Simulation summary

Within transition-state theory on rev-vdW-DF2//r2SCAN+rVV10, the reaction O-[C5H13O2Si]* + MoO2Cl2 → O-MoO2Cl* + [C5H13O2Si]Cl at a full inhibitor layer of trimethoxy(propyl)silane (bound by Si(nPr)(OMe)3 + H* → SiC5H13O2* + CH4O; 2.0 per nm²) on amorphous WO3 slab with a surface OH density of 4.1 per nm², modeling the native oxide on tungsten (lateral cell area 1.46 nm², under 10 Pa of gas) (remark: not checked against measurements; an unconfirmed saddle; one patch of a glass that a learned potential made; with estimated vibrations) is found to have a log10(k/s⁻¹) from the adsorbed state at 400 °C of 0.0. Within rev-vdW-DF2//r2SCAN+rVV10, the reaction MoF6 → MoF5* + F* (opening one of the surface's Si-Ge bonds) on Si0.5Ge0.5(100)-(2×1) with the dangling bond of each dimer atom saturated by one H (in-plane cell area 1.22 nm²) (remark: not checked against measurements; one random arrangement of the alloy) is found to have a reaction energy from the separated reactants to the adsorbed products of -0.44 eV. Within transition-state theory on optB88-vdW//r2SCAN+rVV10, the reaction Mo(CO)6 → Mo(CO)6* (between the inhibitors) at a full inhibitor layer of trimethylamine (bound by NMe3 → C3H8N* + ½ H2; 3.3 per nm²) on bare Mo(110) (1.54 nm² cell, gas at 10 Pa) (remark: not checked against measurements; from a constrained structure, not a true saddle; the top may be a constrained point on the way into the layer; the top may be too high; with estimated vibrations) is found to have a common logarithm of the net per-site reaction rate in s⁻¹ at 150 °C, competition from other reactions ignored of -0.4, a common logarithm of the net per-site reaction rate in s⁻¹ at 250 °C, competition from other reactions ignored of -1.0 and a common logarithm of the net per-site reaction rate in s⁻¹ at 350 °C, competition from other reactions ignored of -1.3. The reaction HfCp(OMe)3 → C8H13HfO3* + H* (by C-H scission, with the H going to the surface's N; HfCp(OMe)3 = (cyclopentadienyl)trimethoxohafnium) on bare TaN(100) (cubic, distorted) (in-plane cell area 1.54 nm²) was studied in rev-vdW-DF2//r2SCAN+rVV10 (remark: r2SCAN+rVV10 missed its lab check on barriers; its electronic state is in doubt; the ideal slab's distortion is peculiar to this cell), where its barrier height measured from the adsorbed state equals 1.25 eV. Within rev-vdW-DF2//r2SCAN+rVV10, the reaction Ru(tmm)(CO)3 → Ru(tmm)(CO)2* + CO* (Ru(tmm)(CO)3 = tricarbonyl(trimethylenemethane)ruthenium) at a full inhibitor layer of 1-hexene (bound by BuCHCH2 → C6H11* + ½ H2; 4.4 per nm²) on bare Ru(0001) (1.57 nm² cell) (remark: not checked against measurements; an unconfirmed saddle; the inhibitors move aside, over an unknown barrier; the top may be a constrained point on the way into the layer) is found to have an energy of the transition state with respect to the separated reactants of 0.38 eV, a barrier height measured from the adsorbed state of 0.82 eV and a change in transition-state energy due to the inhibitor (inhibited − uninhibited, most favorable site on each) of 3.71 eV. Within r2SCAN+rVV10, the reaction MoCl5 → MoCl4* + Cl* at a full inhibitor layer of pinacolborane (bound by HBpin + H* → BC6H12O2* + H2; 2.7 per nm²), less one molecule per cell, on amorphous Al2O3 with 7.2×10¹⁴ OH/cm² (in-plane cell area 1.11 nm²) (remark: not checked against measurements; from a constrained structure, not a true saddle; one patch of a glass that a learned potential made; the slab has a lower form) is found to have an energy of the transition state with respect to the separated reactants of -0.69 eV, a barrier height measured from the adsorbed state of 0.71 eV and a change in transition-state energy due to the inhibitor (inhibited − uninhibited, most favorable site on each) of 1.07 eV. The reaction Hf(NMe2)4 → HfC8H24N4(H)* (in which the surface's O-H bond parts, with what it took from the surface in brackets; Hf(NMe2)4 = tetrakis(dimethylamido)hafnium) at a full inhibitor layer of isopropanol (bound by iPrOH + OH* → C3H7O* + H2O; 5.0 per nm²) on amorphous HfO2 with 6.7 OH per nm² (1.19 nm² cell, gas at 10 Pa) was studied in transition-state theory on r2SCAN+rVV10 (remark: not checked against measurements; a product has no bond to the surface, and might desorb; one patch of a glass that a learned potential made; the product can fall back, so it assumes a further step that takes 1 s; with estimated vibrations), where its common logarithm of the net per-site reaction rate in s⁻¹ at 150 °C, competition from other reactions ignored equals -29.8, its common logarithm of the net per-site reaction rate in s⁻¹ at 250 °C, competition from other reactions ignored equals -28.1 and its common logarithm of the net per-site reaction rate in s⁻¹ at 350 °C, competition from other reactions ignored equals -26.9. The reaction [C2H5O]* + Mo(cht)(CO)3 → [C2H5O]Mo(cht)(CO)2* + CO (Mo(cht)(CO)3 = tricarbonyl(cycloheptatriene)molybdenum) at a full inhibitor layer of ethanol (bound by EtOH → C2H5O* + ½ H2; 6.7 per nm²), less one molecule per cell, on bare W(110) (1.48 nm² cell) was studied in r2SCAN+rVV10 (remark: not checked against measurements; from a constrained structure, not a true saddle; other bonds change too; the reference layer relaxed to a lower form; the top is only an upper limit; the top may be a constrained point on the way into the layer), where its energy of the transition state with respect to the separated reactants equals 1.12 eV. Within optB88-vdW//r2SCAN+rVV10, the reaction Ru(EtCp)* + H2 → RuH* + EtCpH on Si(100)-(2×1), with one H on each dimer atom, carrying the product of Si-H* + Ru(EtCp)(dmpd) → Si-Ru(EtCp)* + Hdmpd (in-plane cell area 1.18 nm²) (remark: not checked against measurements; the reference surface relaxed to a lower form; the saddle may be that of another motion) is found to have a barrier height measured from the adsorbed state of 0.45 eV, an energy of the transition state with respect to the separated reactants of 0.15 eV and a largest E_a from a path minimum of 1.01 eV. Within optB88-vdW//r2SCAN+rVV10, the reaction O-[C6H11]* + MoCl5 → O-MoCl4* + [C6H11]Cl* at a full inhibitor layer of 3-hexyne (bound by hexyne + H* → C6H11*; 2.8 per nm²) on OH-covered wurtzite CoO(0001) (5.7 bridging OH/nm²) as a model for the native oxide on Co (in-plane cell area 1.40 nm²) (remark: not checked against measurements; a product has no bond to the surface, and might desorb; a surface atom is drawn up, over an unknown barrier; its electronic state is in doubt; other bonds change too; this method nearly closes the oxide's gap) is found to have a reaction energy from the separated reactants to the adsorbed products of -1.44 eV. Within transition-state theory on rev-vdW-DF2//r2SCAN+rVV10 (no better than guessing on published processes), the initial uptake of (cyclopentadienyl)trimethoxohafnium with no inhibitor on bare Cu(111) surface relative to amorphous HfO2 with 6.7 OH nm⁻² (precursor pressure of 10 Pa) (remark: this method missed its lab check on sticking probabilities; first steps on ideal surfaces, not a film's selectivity; one patch of a glass that a learned potential made; this approach missed its lab check on selectivity; uptake on HfO2 may be too high) is found to have a log10[uptake rate on Cu(111) / uptake rate on HfO2] at 150 °C of -7.6 and a log10[uptake rate on Cu(111) / uptake rate on HfO2] at 250 °C of -7.7. Within HSE06-D3(BJ)//r2SCAN+rVV10, tricarbonyl(trimethylenemethane)ruthenium adsorbed on a full inhibitor layer of butylphosphonic acid (bound by BuPO3H2 + OH* → PC4H10O3* + H2O; 4.7 per nm²), less one molecule per cell, on amorphous Ta2O5 with 4.7×10¹⁴ OH/cm² (in-plane cell area 1.27 nm²) (remark: not checked against measurements; one patch of a glass that a learned potential made; the reference layer relaxed to a lower form; the slab has a lower form) is found to have a molecular E_ads, negative for exothermic adsorption of -0.65 eV. Within transition-state theory on optB88-vdW//r2SCAN+rVV10, MoCl5 adsorbed on a full inhibitor layer of ethanol (bound by EtOH + OH* → C2H5O* + H2O; 4.5 per nm²) on hydroxylated m-ZrO2(-111) surface (4.5 bridging OH/nm²) (in-plane cell area 1.33 nm²) (remark: not checked against measurements; with estimated vibrations) is found to have an Arrhenius activation energy of molecular desorption at 400 °C of 0.63 eV, a log10 of the rate constant for non-dissociative desorption in s⁻¹ at 250 °C of 10.4, a log10 of the rate constant for non-dissociative desorption in s⁻¹ at 400 °C of 11.8 and a log10 of the rate constant for non-dissociative desorption in s⁻¹ at 550 °C of 12.7. The reaction O-[C3H9Si]* + Ru(EtCp)2 → O-Ru(EtCp)* + [C3H9Si]EtCp (Ru(EtCp)2 = bis(ethylcyclopentadienyl)ruthenium) at a full inhibitor layer of (dimethylamino)trimethylsilane (bound by SiMe3(NMe2) + H* → SiC3H9* + C2H7N; 2.5 per nm²) on Ru(0001) surface covered by disordered RuO2 with 3.8 OH/nm² (Ru native-oxide model) (lateral cell area 1.57 nm², under 10 Pa of gas) was studied in transition-state theory on rev-vdW-DF2//r2SCAN+rVV10 (remark: not checked against measurements; from a constrained structure, not a true saddle; its electronic state is in doubt; one patch of a glass that a learned potential made; the final products' energy is unknown; with estimated vibrations), where its common logarithm of the net per-site reaction rate in s⁻¹ at 150 °C, competition from other reactions ignored equals -46.8, its common logarithm of the net per-site reaction rate in s⁻¹ at 250 °C, competition from other reactions ignored equals -38.0 and its common logarithm of the net per-site reaction rate in s⁻¹ at 350 °C, competition from other reactions ignored equals -32.0. The reaction O-[C3H9Si]* + Mn(iPr-amd)2 → O-Mn(iPr-amd)* + [C3H9Si]iPr-amd (Mn(iPr-amd)2 = bis(N,N'-diisopropylacetamidinato)manganese) at a full inhibitor layer of (dimethylamino)trimethylsilane (bound by SiMe3(NMe2) + H* → SiC3H9* + C2H7N; 2.8 per nm²), less one molecule per cell, on amorphous SiO2 with 4.1×10¹⁴ OH/cm² (lateral cell area 1.45 nm², under 10 Pa of gas) was studied in transition-state theory on optB88-vdW//r2SCAN+rVV10 (remark: not checked against measurements; a higher saddle may lie on the way; an unconfirmed saddle; crowded by its periodic images; one patch of a glass that a learned potential made; the slab has a lower form; with estimated vibrations), where its common logarithm of the net per-site reaction rate in s⁻¹ at 150 °C, competition from other reactions ignored equals -26.1, its common logarithm of the net per-site reaction rate in s⁻¹ at 250 °C, competition from other reactions ignored equals -22.3 and its common logarithm of the net per-site reaction rate in s⁻¹ at 350 °C, competition from other reactions ignored equals -19.6. Within rev-vdW-DF2//r2SCAN+rVV10, the reaction Hf(NMe2)4 → C8H23HfN4* + H* (by C-H scission; Hf(NMe2)4 = tetrakis(dimethylamido)hafnium) at a full inhibitor layer of butanethiol (bound by BuSH → C4H9S* + H*; 4.4 per nm²), less one molecule per cell, on bare NiSi(010) surface, indexed in Pnma with b as the shortest axis (in-plane cell area 1.13 nm²) (remark: not checked against measurements; crowded by its periodic images; the inhibitors move aside, over an unknown barrier; the reference layer relaxed to a lower form; the slab has a lower form) is found to have a barrier height measured from the adsorbed state of 1.96 eV. Within transition-state theory on r2SCAN+rVV10, Co(CO)3(NO) adsorbed on a full inhibitor layer of butanethiol (bound by BuSH → C4H9S* + ½ H2; 6.1 per nm²), less one molecule per cell, on clean (111) facet of Cu (lateral cell area 1.48 nm², under 10 Pa of gas) (remark: not checked against measurements; with estimated vibrations) is found to have a log10 θ_eq of the intact molecule at 250 °C, neglecting reactions of -8.9. The reaction Ru(EtCp)2 → C14H17Ru* + H* (by C-H scission, on the surface's metal atoms; Ru(EtCp)2 = bis(ethylcyclopentadienyl)ruthenium) at a full inhibitor layer of butylsilane (bound by SiH3(nBu) → SiC4H11* + ½ H2; 5.6 per nm²) on pristine TiN(100) (lateral cell area 1.78 nm², under 10 Pa of gas) was studied in transition-state theory on rev-vdW-DF2//r2SCAN+rVV10 (remark: not checked against measurements; a structure isn't fully relaxed; from a constrained structure, not a true saddle; the inhibitors move aside, over an unknown barrier; with estimated vibrations), where its Arrhenius activation energy of the surface reaction starting from the adsorbed state at 250 °C equals 6.62 eV, its log10(k/s⁻¹) from the adsorbed state at 250 °C equals -50.2 and its log10 of the reactive sticking coefficient at 250 °C equals -65.5. Within r2SCAN+rVV10, the reaction HfCl4 → HfCl3* + Cl* at a full inhibitor layer of (dimethylamino)trimethylsilane (bound by SiMe3(NMe2) → SiC5H14N* + ½ H2; 2.0 per nm²) on clean (111) facet of Rh (in-plane cell area 0.99 nm²) (remark: not checked against measurements; r2SCAN+rVV10's magnetism here may be an artefact; the inhibitors move aside, over an unknown barrier) is found to have a reaction energy from the separated reactants to the adsorbed products of -1.47 eV. The reaction N-H* + Hf(NMe2)4 → N-Hf(NMe2)3* + HNMe2 (Hf(NMe2)4 = tetrakis(dimethylamido)hafnium) at a full inhibitor layer of octylphosphonic acid (bound by OctPO3H2 + NH2* → PC8H18O3* + NH3; 4.3 per nm²), less one molecule per cell, on amorphous Si3N4 with 4.3 NH2 and 4.3 NH per 100 Å² of surface (lateral cell area 1.16 nm², under 10 Pa of gas) was studied in transition-state theory on rev-vdW-DF2//r2SCAN+rVV10 (remark: not checked against measurements; from a constrained structure, not a true saddle; its edge-sharing tetrahedra may be unusually reactive; one patch of a glass that a learned potential made; the final products' energy is unknown; the reference layer relaxed to a lower form; the slab has a lower form; with estimated vibrations), where its common logarithm of the net per-site reaction rate in s⁻¹ at 150 °C, competition from other reactions ignored equals -66.5, its common logarithm of the net per-site reaction rate in s⁻¹ at 250 °C, competition from other reactions ignored equals -55.1 and its common logarithm of the net per-site reaction rate in s⁻¹ at 350 °C, competition from other reactions ignored equals -47.3.